When the reaction MoCl4* → MoCl3* + Cl* (further dissociation; following MoCl5 → MoCl4* + Cl*; the grafted Mo is bonded to four Al of the surface) on uncovered Al(111) surface (surface supercell of 1.10 nm²) is calculated with rev-vdW-DF2//r²SCAN+rVV10 (remark: not checked against measurements), the reaction energy (to the product, at the best site found) is -0.49 eV.

We ran optB88-vdW//r²SCAN+rVV10 on the reaction O-H* + Ru(C6H6)(chd) → O-Ru(chd)(C6H6·H)* (Ru(C6H6)(chd) = (benzene)(1,3-cyclohexadiene)ruthenium) on amorphous Al₂O₃ with 7.2 OH per 100 Å² of surface (supercell area of 1.11 nm²) (remark: not checked against measurements; one patch of a glass that a learned potential made; the slab has a lower form) and found that its reaction energy (from the separated reactants to the adsorbed products, with the surface annealed) is -0.40 eV.

When the dissociation of adsorbed SiHCH₃ into adsorbed SiCH₃ and H on Ru(0001) is calculated with RPBE//rev-vdW-DF2 (remark: not checked against measurements; a bond is so stretched that an adsorbate may be little more than its pieces), the reaction energy (each species adsorbed separately) is -0.11 eV.

When the reaction HfCl4 → HfCl3* + Cl* at a full inhibitor layer of bis(dimethylamino)dimethylsilane (bound by SiMe2(NMe2)2 → SiC4H12N* + C2H6N*; 1.1 per nm²) on clean TiN (100) facet (supercell area of 1.78 nm²) is calculated with r²SCAN+rVV10 (remark: not checked against measurements; includes a rearrangement of the surface; its electronic state is in doubt; other bonds change too), the reaction energy (from the separated reactants to the adsorbed products) is -2.60 eV.

When the elementary step Ni(CH₂CHCH₂)* + H* ⟶ Ni* + CH₃CHCH₂* on Al/Ni-terminated NiAl(110) is calculated with rev-vdW-DF2 (remark: this method puts whole depositions too far uphill), the reaction energy (each species adsorbed separately) is 0.68 eV.

We ran r²SCAN+rVV10 on the reaction B-N + H2O → B-OH + H-N of one molecule with one B-N bond in SiBCN (amorphous, 8 at% H, model formula Si₂₈B₂₄N₅₄C₈H₁₀) (mean of representative bonds, n = 3) (remark: this method missed its lab check on reaction energies; the glass is a bond-switching model; this glass's gap and easiest reactions may be those of defects; many such bonds gave no path; at some sites the attacked bond doesn't fully break) and found that its reaction energy (from the free gas and the empty glass, negative if favourable) is -0.39 eV.

We ran r²SCAN+rVV10//rev-vdW-DF2 on dissociation of adsorbed Ir(CH₃C(O)CC(CH₃)O)(C₂H₄)₂ into adsorbed Ir(C₂H₄)₂ and adsorbed CH₃C(O)CC(CH₃)O on Ir(111) (remark: this method puts whole depositions too far uphill) and found that its reaction energy (each species adsorbed separately) is -0.58 eV.

We ran r²SCAN+rVV10 on the reaction Si-O + NH3 → Si-NH2 + H-O of one molecule with one Si-O bond in FSG dielectric (SiOF) with [F] = 7 at.% (Si₃₆F₈O₆₈) (single reaction site chosen for low ETS and low E_product, 1.63 Å bond, first shell of attacked Si: 4 O, of leaving O: 2 Si, θ(Si–O–Si) = 123°) (remark: this method missed its lab check on reaction energies; the glass is a bond-switching model) and found that its reaction energy (from the free gas and the empty glass, negative if favourable) is -0.07 eV.

When the cleavage of one Al–F bond in adsorbed Al(CH₃CH(CH₂)CH₃)F₂ to give adsorbed Al(CH₃CH(CH₂)CH₃)F and F on Al-terminated RuAl(100) is calculated with RPBE//rev-vdW-DF2 (remark: this method puts whole depositions too far uphill), the reaction energy (each species adsorbed separately) is 0.65 eV.

When the reaction SiH2F2* → SiH2F* + F* on Mo(110) is calculated with rev-vdW-DF2 (remark: not checked against measurements), the reaction energy (each species adsorbed separately) is 0.02 eV.

When CH₃CH* → CH₃* + CH* on Si-terminated Mo₅Si₃(110) is calculated with r²SCAN+rVV10//rev-vdW-DF2 (remark: not checked against measurements), the reaction energy (each species adsorbed separately) is -0.16 eV.

When the reaction Mo(CO)6 → Mo(CO)5* + CO* at a full inhibitor layer of pyrrole (bound by pyrrole → C4H4N* + ½ H2; 4.7 per nm²) on bare W(110) (1.48 nm² cell) is calculated with r²SCAN+rVV10 (remark: not checked against measurements; the inhibitors move aside, over an unknown barrier), the reaction energy (from the separated reactants to the adsorbed products) is -0.75 eV.

We ran rev-vdW-DF2 on dissociation of adsorbed Si₃H₈ into SiH₃SiHSiH₃* and H* on Si-terminated TaSi₂(10-12) (remark: not checked against measurements; an adsorbate has partly split) and found that its reaction energy (each species adsorbed separately) is -0.80 eV.

We ran RPBE//rev-vdW-DF2 on Ta(NH)Br₄(ads) → TaNBr₄(ads) + H(ads) on ε-TaN(10-11) (N termination) (remark: this method puts whole depositions too far uphill) and found that its reaction energy (each species adsorbed separately) is -0.90 eV.

When the dissociation of Mo(NH₂)Br₄* into MoBr₄* and NH₂* on Mo/N-terminated β-Mo₂N(001) is calculated with optB88-vdW//rev-vdW-DF2 (remark: this method puts whole depositions too far uphill), the reaction energy (each species adsorbed separately) is -0.51 eV.

We ran r²SCAN+rVV10 on the etch step COF2(g) → COF (on 1 O and 1 Zn) + F (on 2 Zn) (COF2 breaking its C-F bond) on bare wurtzite ZnO(10-10) (1.34 nm² cell) (remark: not checked against measurements) and found that its reaction energy (from the separated reactants to the product) is -2.39 eV.